First-principles data

With r2SCAN+rVV10, we obtain for a threefold-coordinated Si with a dangling bond and three Si neighbours near the interface of SiO2 with Si0.75Ge0.25(001) pseudomorphically strained to Si (0.8 Å into the Si0.75Ge0.25 from interface 2, total charge 0, reaction: Si• + HF → Si-F + H) (remark: one path at one site in one model; not checked against measurements) a ΔE_rxn (separated reactants → separated products) of 0.27 eV.
With r2SCAN+rVV10, we obtain for a Ge dangling-bond centre with two Ge and one Si neighbours near the interface of SiO2 and relaxed Si0.25Ge0.75(001) (0.5 Å into the Si0.25Ge0.75 from interface 2, total charge 0, reaction: Ge• + H2 → Ge-H + H) (remark: one path at one site in one model; the same calculation in HSE06 missed its lab check) a ΔE_rxn (separated reactants → separated products) of 1.33 eV.
With r2SCAN+rVV10, we obtain for three-coordinated Si defect (2 × Si, 1 × O neighbors) near the interface of Si(001) with a SiO2/HfO2 stack, SiO2 next to the Si (0.6 Å into the Si from interface 1, the upper (001) face of Si against SiO2, total charge 0, reaction: Si• + HF → Si-F + H) (remark: one path at one site in one model; not checked against measurements) a ΔE_rxn (separated reactants → separated products) of -0.21 eV.
With LC-ωPBE, we obtain for a threefold-coordinated Ge atom with one dangling bond and three Ge neighbours, near the interface between HfO2 and Ge(001) (0.7 Å into the Ge from interface 2, the lower (001) face of Ge against HfO2, total charge 0, reaction: Ge• + HCl → Ge-Cl + H) (remark: one path at one site in one model; an end point may not be fully relaxed; not checked against measurements) a ΔE_rxn (separated reactants → separated products) of 0.64 eV.
Calculations on a threefold-coordinated Si atom bonded to two Ge and one Si close to the interface between a HfO2/SiO2 bilayer and Si0.75Ge0.25(001) epitaxially strained to Si (0.6 Å into the Si0.75Ge0.25 from interface 4, the lower (001) face of Si0.75Ge0.25 against SiO2, total charge 0, reaction: Si• + HF → Si-F + H) with RPBE (remark: one path at one site in one model; not checked against measurements) yield a ΔE_rxn (separated reactants → separated products) of 0.96 eV.
Calculations on a threefold-coordinated As with a dangling bond (bonded to three Ga) near the HfO2/GaAs(110) interface (1.2 Å into the GaAs from interface 2, the lower (110) face of GaAs against HfO2, total charge 0, reaction: As• + HCl → As-Cl + H) with HISS (remark: one path at one site in one model; not checked against measurements) yield a ΔE_rxn (separated reactants → separated products) of 2.19 eV.
Calculations on a carbon dangling bond with three silicon back bonds near the interface between SiO2 and the polar surfaces of 4H-SiC (0.8 Å into the 4H-SiC from interface 2, the C face, (000-1), of 4H-SiC against SiO2, total charge 0, reaction: C• + H2 → C-H + H) with r2SCAN+rVV10 (remark: one path at one site in one model; the same calculation in HSE06 missed its lab check) yield a ΔE_rxn (separated reactants → separated products) of 0.35 eV.
With LC-ωPBE, we obtain for a Si dangling bond (backed by three Si) near the interface of HfO2 on Si(001) (0.6 Å into the Si from interface 1, the upper (001) face of Si against HfO2, total charge 0, reaction: Si• + H2 → Si-H + H) (remark: one path at one site in one model; the same calculation in HSE06 missed its lab check) a ΔE_rxn (separated reactants → separated products) of 1.10 eV.